First-principles data

Q: What does optB88-vdW//rev-vdW-DF2 give for the reaction MoO2Br2(g) + CH3OH(g) → Mo(s) + HCHO(g) + O2(g) + 2 HBr(g) (remark: this method missed its lab check, putting depositions too far uphill)?
A: The ΔE_rxn (electronic) is 6.86 eV, the Gibbs free energy change at 200 °C for gaseous reactants and products each at 1 bar is 5.31 eV, the Gibbs free energy change at 300 °C for gaseous reactants and products each at 1 bar is 5.05 eV and the Gibbs free energy change at 400 °C for gaseous reactants and products each at 1 bar is 4.80 eV.